Simulation summary

NbW7 (space group P4/mmm) / PBEsol / e-ph resistivity at room temperature (I ∥ ab): 5.295 μΩ-cm / ρph(300 K) along c: 5.439 μΩ-cm / electron-phonon coupling strength λ: 0.203 / 300 K electron mean free path: 22.38 nm
KGaBr3 (space group C2/m) / DD-r2SCANH / calculated Eg^dir: 5.765 eV
Cd2ZnSeTe2 (space group Imm2) / r2SCAN+D4+SOC / formation energy: -0.59 eV per atom
WTaTiC3 (space group P-6) / rev-vdW-DF2 / atomic volume: 10.9 Å^3/atom
MgZn4Te5 (space group I-4m2) / PBEsol / electron effective mass m*: 0.10 m₀
CaCu2Al (space group P63/mmc) / r2SCAN / DOS within ~0.2 eV of EF: 0.414 states/eV per atom
lutetium niobate (space group P4/nbm) / r2SCAN (remark: doubtful) / hole effective mass mh* harmonically averaged over directions: 1.906 m₀
MoMnFeAl (space group P4mm), +1.2% biaxial strain in the (100) plane / LDA / DOS within ~0.2 eV of EF: 0.453 states/eV per atom / average vF: 2.644 10⁵ m/s / E(ε) − E(0): 4.492 meV per atom / mean in-plane stress (negative in compression): 5.104 GPa
La2AlPtGe2 (space group Pc) / optB86b-vdW (remark: doubtful: it includes the strain energy of another functional's geometry) / ΔH_mix relative to LaAlGe (I41md) and LaPtGe (I41md): 19.70 meV per atom
Sc2PbZrO6 (space group R3) / HSE06 / calculated electronic band gap: 4.35 eV
BiTe2 (space group C2/m) / r2SCAN+D3(BJ) / lowest zone-centre optic mode frequency (negative when imaginary): 15.09 cm⁻¹
CaLaIrZn (space group Amm2) / BLYP / atomic volume: 25.6 Å^3/atom
Hf4GaPC2 (space group P-6m2) / PBEsol (remark: without LO-TO splitting) / highest optical phonon frequency at Γ: 570 cm⁻¹
stannite Cu2HgGeS4 (space group I-42m), -1% biaxial strain in the (110) plane / r2SCAN / lowest zone-centre optic mode frequency (negative when imaginary): 41.46 cm⁻¹
BaPtZn2Sn (space group I4mm) / MS0 / DOS within ~0.2 eV of EF: 0.447 states/eV per atom
ZrGaAl2 (space group I4/mmm), at 10 GPa / r2SCAN (remark: doubtful) / lowest zone-centre optic mode frequency (negative when imaginary): 85.80 cm⁻¹